Simulation summary

Compound & Space group & Case & Method & Result \\
\hline
Mg$_{8}$PtSn$_{2}$ & Immm & 119Sn Mössbauer spectrum & DFT-r2SCAN & Sn isomer shift relative to CaSnO$_{3}$ or SnO$_{2}$ 1.95 mm/s; Sn Mössbauer ΔE$_{Q}$ -0.19 mm/s; main component V$_{zz}$ of the EFG tensor at Sn 2.06 ×10²¹ V/m²; asymmetry parameter of the electric field gradient at Sn 0.86 \\
La$_{2}$SnSe$_{5}$ & Pbam & 119Sn Mössbauer spectrum & r²SCAN+rVV10 & Sn isomer shift relative to CaSnO$_{3}$ or SnO$_{2}$ 1.66 mm/s; Sn Mössbauer ΔE$_{Q}$ -0.20 mm/s; main component V$_{zz}$ of the EFG tensor at Sn 2.39 ×10²¹ V/m²; asymmetry parameter of the electric field gradient at Sn 0.40 \\
Pt$_{9}$GaSn$_{2}$ & P4/mmm & 119Sn Mössbauer spectrum & DFT-r2SCAN & Sn isomer shift relative to CaSnO$_{3}$ or SnO$_{2}$ 1.44 mm/s; Sn Mössbauer ΔE$_{Q}$ -0.09 mm/s; main component V$_{zz}$ of the EFG tensor at Sn 1.05 ×10²¹ V/m²; asymmetry parameter of the electric field gradient at Sn 0.00 \\
Sc$_{8}$IrSn$_{2}$ & C2/m & 119Sn Mössbauer spectrum & DFT-r2SCAN & Sn isomer shift relative to CaSnO$_{3}$ or SnO$_{2}$ 1.70 mm/s; Sn Mössbauer ΔE$_{Q}$ -0.86 mm/s; main component V$_{zz}$ of the EFG tensor at Sn 10.3 ×10²¹ V/m²; asymmetry parameter of the electric field gradient at Sn 0.30 \\
Ba$_{2}$AgAu$_{6}$Sn & C2/m & 119Sn Mössbauer spectrum & DFT-r2SCAN & Sn isomer shift relative to CaSnO$_{3}$ or SnO$_{2}$ 1.92 mm/s; Sn Mössbauer ΔE$_{Q}$ 0.77 mm/s; main component V$_{zz}$ of the EFG tensor at Sn -9.16 ×10²¹ V/m²; asymmetry parameter of the electric field gradient at Sn 0.21 \\
InSnF3 & Cm & 119Sn Mössbauer spectrum & r²SCAN+rVV10 & Sn isomer shift relative to CaSnO$_{3}$ or SnO$_{2}$ 3.12 mm/s; Sn Mössbauer ΔE$_{Q}$ 1.79 mm/s; main component V$_{zz}$ of the EFG tensor at Sn -21.5 ×10²¹ V/m²; asymmetry parameter of the electric field gradient at Sn 0.13 \\
AuRhSnS$_{3}$ & Cmcm & 119Sn Mössbauer spectrum & DFT-r2SCAN & Sn isomer shift relative to CaSnO$_{3}$ or SnO$_{2}$ 2.04 mm/s; Sn Mössbauer ΔE$_{Q}$ 1.25 mm/s; main component V$_{zz}$ of the EFG tensor at Sn -14.9 ×10²¹ V/m²; asymmetry parameter of the electric field gradient at Sn 0.30 \\
Ba$_{2}$Au$_{7}$Sn & P$\bar{4}$m2 & 119Sn Mössbauer spectrum & DFT-r2SCAN & Sn isomer shift relative to CaSnO$_{3}$ or SnO$_{2}$ 2.21 mm/s; Sn Mössbauer ΔE$_{Q}$ 1.17 mm/s; main component V$_{zz}$ of the EFG tensor at Sn -14.1 ×10²¹ V/m²; asymmetry parameter of the electric field gradient at Sn 0.00 \\
Cu2ZnSnS4 & P-42m & 119Sn Mössbauer spectrum & DFT-r2SCAN & Sn isomer shift relative to CaSnO$_{3}$ or SnO$_{2}$ 1.63 mm/s; Sn Mössbauer ΔE$_{Q}$ -0.12 mm/s; main component V$_{zz}$ of the EFG tensor at Sn 1.47 ×10²¹ V/m²; asymmetry parameter of the electric field gradient at Sn 0.00 \\
CeAuSn & P63/mmc & 119Sn Mössbauer spectrum & DFT-r2SCAN & Sn isomer shift relative to CaSnO$_{3}$ or SnO$_{2}$ 1.72 mm/s; Sn Mössbauer ΔE$_{Q}$ 0.51 mm/s; main component V$_{zz}$ of the EFG tensor at Sn -6.16 ×10²¹ V/m²; asymmetry parameter of the electric field gradient at Sn 0.00 \\
SrPdGaSn & R3m & 119Sn Mössbauer spectrum & DFT-r2SCAN & Sn isomer shift relative to CaSnO$_{3}$ or SnO$_{2}$ 1.99 mm/s; Sn Mössbauer ΔE$_{Q}$ 0.14 mm/s; main component V$_{zz}$ of the EFG tensor at Sn -1.71 ×10²¹ V/m²; asymmetry parameter of the electric field gradient at Sn 0.00 \\
Sc$_{3}$PdAl$_{3}$Sn$_{2}$ & P$\bar{6}$2m & 119Sn Mössbauer spectrum & DFT-r2SCAN & Sn isomer shift relative to CaSnO$_{3}$ or SnO$_{2}$ 1.71 mm/s; Sn Mössbauer ΔE$_{Q}$ 0.94 mm/s; main component V$_{zz}$ of the EFG tensor at Sn -11.3 ×10²¹ V/m²; asymmetry parameter of the electric field gradient at Sn 0.00 \\
Na3Sc3SnSe8 & R-3m & 119Sn Mössbauer spectrum & r²SCAN+rVV10 & Sn isomer shift relative to CaSnO$_{3}$ or SnO$_{2}$ 1.34 mm/s; Sn Mössbauer ΔE$_{Q}$ 0.18 mm/s; main component V$_{zz}$ of the EFG tensor at Sn -2.16 ×10²¹ V/m²; asymmetry parameter of the electric field gradient at Sn 0.00 \\
U$_{2}$Pt$_{2}$Sn & P4$_{2}$/mnm & 119Sn Mössbauer spectrum & DFT-r2SCAN & Sn isomer shift relative to CaSnO$_{3}$ or SnO$_{2}$ 1.92 mm/s; Sn Mössbauer ΔE$_{Q}$ -0.16 mm/s; main component V$_{zz}$ of the EFG tensor at Sn 1.96 ×10²¹ V/m²; asymmetry parameter of the electric field gradient at Sn 0.00 \\
Sn(SH)I & C2/m & 119Sn Mössbauer spectrum & r²SCAN+rVV10 & Sn isomer shift relative to CaSnO$_{3}$ or SnO$_{2}$ 3.77 mm/s; Sn Mössbauer ΔE$_{Q}$ -0.79 mm/s; main component V$_{zz}$ of the EFG tensor at Sn 8.95 ×10²¹ V/m²; asymmetry parameter of the electric field gradient at Sn 0.63 \\
Fr$_{2}$CaSnCl$_{6}$ & Fm$\bar{3}$m & 119Sn Mössbauer spectrum & r²SCAN+rVV10 & Sn isomer shift relative to CaSnO$_{3}$ or SnO$_{2}$ 4.42 mm/s; Sn Mössbauer ΔE$_{Q}$ 0.00 mm/s \\
KSnPS$_{4}$ & P2$_{1}$/c & 119Sn Mössbauer spectrum & DFT-r2SCAN & Sn isomer shift relative to CaSnO$_{3}$ or SnO$_{2}$ 3.73 mm/s; Sn Mössbauer ΔE$_{Q}$ 0.66 mm/s; main component V$_{zz}$ of the EFG tensor at Sn -7.92 ×10²¹ V/m²; asymmetry parameter of the electric field gradient at Sn 0.23 \\
Al$_{4}$SnTe$_{7}$ & Pmn2$_{1}$ & 119Sn Mössbauer spectrum & r²SCAN+rVV10 & Sn isomer shift relative to CaSnO$_{3}$ or SnO$_{2}$ 3.35 mm/s; Sn Mössbauer ΔE$_{Q}$ 1.01 mm/s; main component V$_{zz}$ of the EFG tensor at Sn -11.0 ×10²¹ V/m²; asymmetry parameter of the electric field gradient at Sn 0.80 \\
Ag2SnV3S6 & P-62m & 119Sn Mössbauer spectrum & DFT-r2SCAN & Sn isomer shift relative to CaSnO$_{3}$ or SnO$_{2}$ 2.66 mm/s; Sn Mössbauer ΔE$_{Q}$ -0.87 mm/s; main component V$_{zz}$ of the EFG tensor at Sn 10.5 ×10²¹ V/m²; asymmetry parameter of the electric field gradient at Sn 0.06 \\
Pd$_{3}$AuSn$_{2}$ & P$\bar{3}$m1 & 119Sn Mössbauer spectrum & DFT-r2SCAN & Sn isomer shift relative to CaSnO$_{3}$ or SnO$_{2}$ 1.71 mm/s; Sn Mössbauer ΔE$_{Q}$ -0.70 mm/s; main component V$_{zz}$ of the EFG tensor at Sn 8.44 ×10²¹ V/m²; asymmetry parameter of the electric field gradient at Sn 0.00 \\
RbCu$_{2}$SnF$_{8}$ & P$\bar{1}$ & 119Sn Mössbauer spectrum & DFT-r2SCAN & Sn isomer shift relative to CaSnO$_{3}$ or SnO$_{2}$ -0.19 mm/s; Sn Mössbauer ΔE$_{Q}$ 0.25 mm/s; main component V$_{zz}$ of the EFG tensor at Sn -2.79 ×10²¹ V/m²; asymmetry parameter of the electric field gradient at Sn 0.64 \\
CaSnB & P$\bar{6}$m2 & 119Sn Mössbauer spectrum & DFT-r2SCAN & Sn isomer shift relative to CaSnO$_{3}$ or SnO$_{2}$ 1.47 mm/s; Sn Mössbauer ΔE$_{Q}$ 0.10 mm/s; main component V$_{zz}$ of the EFG tensor at Sn -1.22 ×10²¹ V/m²; asymmetry parameter of the electric field gradient at Sn 0.00 \\
NiIrCuSn & F-43m & 119Sn Mössbauer spectrum & DFT-r2SCAN & Sn isomer shift relative to CaSnO$_{3}$ or SnO$_{2}$ 1.18 mm/s; Sn Mössbauer ΔE$_{Q}$ 0.00 mm/s \\
Zr3SnB & Cmcm & 119Sn Mössbauer spectrum & DFT-r2SCAN & Sn isomer shift relative to CaSnO$_{3}$ or SnO$_{2}$ 1.78 mm/s; Sn Mössbauer ΔE$_{Q}$ -1.43 mm/s; main component V$_{zz}$ of the EFG tensor at Sn 16.2 ×10²¹ V/m²; asymmetry parameter of the electric field gradient at Sn 0.62 \\